SCAN run on B2 IrAl (Pm-3m) finished: ⟨vF⟩ = 4.709 10⁵ m/s